At the r2SCAN ΔSCF on HSE06 geometries level, a Si atom (bonded to 1 H at 1.52 Å, 1 O at 1.72 Å and 3 Si at 2.36 to 2.44 Å; bonded to the added H; 0.4 Å into the Si from the interface) at interstitial H (charge -1; 0.1 Å into the Si from the interface) in a stack of SiO2/Si(110) stack (remark: atoms' shifts narrowly missed their lab check; one small model of the interface; the frozen core made Si's shifts 12% too large in test molecules) shows a Si 2p binding energy minus its mean over interior atoms of the silicon without the defect of -0.05 eV.